Q: What does r²SCAN give for Tl3FeO6 (Cmc21)?
A: The main component V_zz of the EFG tensor at Fe is -5.98 ×10²¹ V/m² and the EFG asymmetry (Fe) is 0.26.

Q: What does r²SCAN+U give for lindgrenite (Cu3Mo2O8(OH)2)?
A: The occupation n_1s per H atom is 0.3 and the occupied H 1s band center relative to the valence band maximum is -6.37 eV.

Q: What does r²SCAN+rVV10 give for BaAg2Se2 (#164)?
A: The mean Bader charge on silver atoms is 0.27 e, the mean Bader charge on barium atoms is 1.40 e and the mean Bader charge on selenium atoms is -0.97 e.

Task: estimate the r²SCAN+rVV10 result for C8H12N2S2Zn2 (#36).
Answer: main component V_zz of the EFG tensor at N -6.88 ×10²¹ V/m², EFG asymmetry (N) 0.37, magnitude of e²qQ/h at the N site 3.40 MHz, highest NQR transition frequency for N 2.87 MHz, main component V_zz of the EFG tensor at Zn 2.54 ×10²¹ V/m² and EFG asymmetry (Zn) 0.42

Q: What does r²SCAN shifted to the HSE06 gap give for La(SH)S (#11)?
A: The n(589 nm, E ⊥ ab) is 2.28, the refractive index n along [010] at λ = 589 nm is 2.33 and the index of refraction for a-polarized light (589 nm) is 2.40.

Task: estimate the r²SCAN result for Ca3Ni2Ga4 (#12).
Answer: lightness (L*) 79, CIELAB red-green coordinate a* -1, b* coordinate in CIELAB colour space 5 and colour coordinate C* (CIELAB) 5

Task: estimate the r²SCAN result for Ba3CaAu2 (#12).
Answer: main component V_zz of the EFG tensor at Ca -0.52 ×10²¹ V/m², EFG asymmetry (Ca) 0.48, magnitude of e²qQ/h at the Ca site 0.516 MHz and highest NQR transition frequency for Ca 0.108 MHz

Q: What does r²SCAN+rVV10 give for Li2LaNpTe4 (P2/m)?
A: The separation of the two highest valence bands in the VBM spin channel is 0.13 eV.

Q: What does r²SCAN give for TaNi4Al3 (#166)?
A: The cell volume per atom is 12.5 Å³/atom.

Task: estimate the r²SCAN shifted to the HSE06 gap result for Dy3CoAlS7 (P63).
Answer: long-wavelength limit of the optical refractive index n_∞ 2.50, clamped-ion dielectric permittivity ε(∞) 6.27, refractive index at a wavelength of 589 nm 2.88, birefringence in the long-wavelength limit 0.103, birefringence (λ = 589 nm) 0.759 and direct-transition absorption onset at α = 1 × 10⁴ cm⁻¹ 2.11 eV

Task: estimate the HSE06 result for barium orthothiophosphate (Ba3P2S8) (#14).
Answer: calculated direct band gap 3.22 eV and calculated fundamental gap including spin–orbit effects 3.22 eV

Task: estimate the r²SCAN result for YAgF4 (#123).
Answer: main component V_zz of the EFG tensor at Ag -3.67 ×10²¹ V/m², EFG asymmetry (Ag) 0.00, main component V_zz of the EFG tensor at Y 2.92 ×10²¹ V/m², EFG asymmetry (Y) 0.00, main component V_zz of the EFG tensor at F -1.99 ×10²¹ V/m² and EFG asymmetry (F) 0.51

Task: estimate the r²SCAN result for Mg2Pt2Zn (#71).
Answer: magnitude of e²qQ/h at the Zn site 33.9 MHz and highest NQR transition frequency for Zn 9.33 MHz

Q: What does r²SCAN+rVV10 give for Ca3HoSb3 (#9)?
A: The mean Bader charge on calcium atoms is 1.38 e, the mean Bader charge on holmium atoms is 1.61 e and the mean Bader charge on antimony atoms is -1.92 e.

Task: estimate the r²SCAN+U result for Ag6NpCl12 (#148).
Answer: spin polarization of the current 8 %

Q: What does r²SCAN give for Ba3Sr3Ca (#176)?
A: The cell volume per atom is 58.2 Å³/atom.